Simulation summary

At the r²SCAN level, Mg3HfNi4 in P4/mmm shows a heat of formation of -0.2 eV atom⁻¹.
According to r²SCAN, tetragonal MgPd9Bi2 in P4/mmm has a D(E_F) with spin-orbit interaction of 0.24 per eV per atom.